Calculated properties

DFT (PBEsol) predicts that CaMg3Ge8 (calcium magnesium germanide) (R-3m) has a DOS within ~0.4 eV of EF of 0.236 states/eV per atom, a GH of 29.39 GPa, an E_VRH of 74.84 GPa, an elastic modulus C11 of 105.2 GPa, an elastic modulus C12 of 30.00 GPa and an elastic modulus C13 of 34.95 GPa.
HSE06 hybrid DFT gives IrPtO4 (iridium platinum oxide) (Cmmm) (remark: doubtful: the cells may be in different spin or electronic states, so their differences needn't come from the stated change) a DOS within ~0.4 eV of EF of 0.336 states/eV per atom and a frequency of the highest optical mode at Γ in the computed cell of 805.8 cm-1.
r2SCAN meta-GGA predicts that Hf3ZrRu4Sb4 (P-43m) has a DOS within ~0.4 eV of EF of 1.011 states/eV per atom, a frequency of the highest optical mode at Γ in the computed cell of 203.9 cm-1 and a mixing enthalpy with respect to F-43m HfRuSb and F-43m ZrRuSb of -0.245 meV atom⁻¹.
r2SCAN+SOC gives intermetallic Ti4Cd (Fmmm) a DOS within ~0.4 eV of EF of 1.090 states/eV per atom.
r2SCAN+rVV10 predicts that Hf2ZrSnSe4S4 (C2/m) has a DOS within ~0.4 eV of EF of 0.145 states/eV per atom, a frequency of the highest optical mode at Γ in the computed cell of 306.8 cm-1 and a mixing enthalpy with respect to C2/m Hf2ZrSnSe8 and C2/m Hf2ZrSnS8 of 9.924 meV atom⁻¹.
DFT (PBEsol) gives intermetallic ScPdCu2Ni2 (Imm2) a DOS within ~0.4 eV of EF of 0.807 states/eV per atom, a GH of 77.89 GPa, an E_VRH of 202.9 GPa, a frequency of the highest optical mode at Γ in the computed cell of 371.0 cm-1, a mixing enthalpy with respect to F-43m ScPdNi4 and F-43m ScPdCu4 of -9.641 meV atom⁻¹ and an isotropic Poisson ratio (VRH) of 0.302.
DFT-LDA predicts that CoCu2Al3 (C2/m) has a DOS within ~0.4 eV of EF of 0.376 states/eV per atom.
r2SCAN meta-GGA gives intermetallic NiRh3Al6 (Amm2) a DOS within ~0.4 eV of EF of 0.407 states/eV per atom and a frequency of the highest optical mode at Γ in the computed cell of 394.5 cm-1.
rVV10 predicts that Nb3MoS8 (R3m) (+1.5% biaxial strain in the (0001) plane) has a DOS within ~0.4 eV of EF of 0.695 states/eV per atom, an energy relative to the unstrained structure of 6.065 meV atom⁻¹ and a mean in-plane stress σ∥ (positive = tensile) of 3.230 GPa.
DFT (PBEsol) predicts that La3AlC (lanthanum aluminum carbide) (Pm-3m) has a DOS within ~0.4 eV of EF of 0.806 states/eV per atom.
r2SCAN meta-GGA predicts that V4SiTe8 (F-43m) has a DOS within ~0.4 eV of EF of 0.444 states/eV per atom, a near-EF spin polarization of 81.80 % and a maximum local spin moment of 2.125 μ_B.
r2SCAN+SOC predicts that platinum monogermanide (PtGe) (Imm2) has a DOS within ~0.4 eV of EF of 0.434 states/eV per atom.
optB88-vdW predicts that LuSc5N6 (lutetium scandium nitride) (P-3m1) has a DOS within ~0.4 eV of EF of 0.037 states/eV per atom.
GAM gives intermetallic Cd3Pt6CoNi2 (C2/m) a DOS within ~0.4 eV of EF of 0.968 states/eV per atom, a near-EF spin polarization of -62.22 % and a maximum local spin moment of 2.207 μ_B.
DFT (PBEsol) gives La4NiPt3Si4 (lanthanum nickel platinum silicide) (C2) (pressure: 1.5 GPa) a DOS within ~0.4 eV of EF of 0.701 states/eV per atom.
HSE06 hybrid DFT predicts that LuTi2Al3Ga (Fmm2) has a DOS within ~0.4 eV of EF of 0.609 states/eV per atom, a frequency of the highest optical mode at Γ in the computed cell of 379.5 cm-1 and a mixing enthalpy with respect to I4/mmm LuTi2Ga4 and I4/mmm LuTi2Al4 of -2.564 meV atom⁻¹.